Calculated properties

* Mn5CoGe2 (space group Amm2): DFT-r2SCAN net magnetic moment 1.53 μB per atom
* Ru2CuSn (space group Pm): DFT-r2SCAN net magnetic moment 0.00 μB per atom